DFT results

formula & symmetry & system & functional & remark & result \\
\hline
Nb adatom on free-standing DV-graphene with 4 rim C atoms exchanged for O & - & - & HSE06+rVV10 on r²SCAN+rVV10 geometries & the same calculation in r2SCAN+rVV10 missed its lab check; a lower state that displaces an atom of the sheet isn't counted & E$_{b}$ at the lowest-energy site, relative to the free atom (positive = bound) 4.06 eV; energy at the most stable site relative to an adatom on the pristine sheet -2.86 eV \\
one Ni atom on a free-standing 1H-NbS$_{2}$ monolayer with a top-bottom S vacancy pair at the closest possible separation & - & - & rev-vdW-DF2 & the same calculation in r2SCAN+rVV10 missed its lab check & E$_{b}$ at the lowest-energy site, relative to the free atom (positive = bound) 4.91 eV; transition-state energy relative to the isolated atom, for passage through the sheet -3.94 eV; energy at the most stable site relative to bulk Ni -0.03 eV; E$_{TS}$ for penetration vs. bulk Ni 0.94 eV; energy at the most stable site relative to an adatom on the pristine sheet -0.33 eV; transition-state energy of through-layer migration, adatom on the pristine layer as reference 0.64 eV \\
Cu & Fm-3m & Mo-N pair (Mo on Cu's site and interstitial N), 108-site supercell, 1.84 Å apart, sharing 4 host neighbours, N beside 5 Cu & DFT-r2SCAN & not checked against measurements & binding energy of the complex (positive if association is favoured) 1.361 eV \\
NiSi & No. 62 & Al–O complex, with Al substituting for Si and O sitting off-center in the Ni vacancy,, MnP prototype, 96-site cell, pair distance d = 1.81 Å vs 2.36 Å between their ideal sites, no host neighbors in common, O 2-fold coordinated by Si & PBEsol on rescaled r²SCAN geometries & not checked against measurements; may include binding to the vacancy beside O & binding energy of the complex (positive if association is favoured) 0.245 eV \\
NiAl & No. 221 & pair of off-center substitutional C atoms on Ni sites, CsCl structure, supercell with 108 sites, pair separation 1.39 Å, site-to-site distance 2.86 Å, 2 common host neighbours, one C with 1 Ni and 4 Al neighbours, the second with 4 Al & DFT-r2SCAN & not checked against measurements; the lone C has another site of nearly the same energy; may include binding to the vacancy beside C & binding energy of the complex (positive if association is favoured) 1.523 eV \\
Al & No. 225 & substitutional-interstitial Ru-H pair (Ru on the Al site), 108-site supercell, pair separation 3.33 Å, 2 common host neighbors, H coordinated by 4 Al & RPBE on rescaled r²SCAN geometries & not checked against measurements; takes r2SCAN's k-mesh correction, which is too large for this functional & binding energy of the complex (positive if association is favoured) 0.055 eV \\
one Fe atom on free-standing pristine monolayer 1H-MoSe2 & - & - & r²SCAN+rVV10 & this method missed its lab check & E$_{b}$ at the lowest-energy site, relative to the free atom (positive = bound) 1.67 eV; transition-state energy relative to the isolated atom, for passage through the sheet -0.77 eV; energy at the most stable site relative to bulk Fe 3.21 eV; E$_{TS}$ for penetration vs. bulk Fe 4.12 eV \\
Ni adatom on a free-standing 1H-MoS$_{2}$ monolayer with a single top-side S vacancy, biaxially stretched by 2% & - & - & HSE06+rVV10 on r²SCAN+rVV10 geometries & the same calculation in r2SCAN+rVV10 missed its lab check & E$_{b}$ at the lowest-energy site, relative to the free atom (positive = bound) 3.71 eV; transition-state energy relative to the isolated atom, for passage through the sheet -0.39 eV; energy at the most stable site relative to an adatom on the pristine sheet -1.33 eV; transition-state energy of through-layer migration, adatom on the pristine layer as reference 1.99 eV \\